Calculated properties

According to PBEsol, Mn3Co (I4/mmm) (remark: doubtful) has a transverse acoustic velocity v_T in polycrystalline form of 4.146 km s⁻¹ and a Debye temperature from elastic constants of 625.1 K.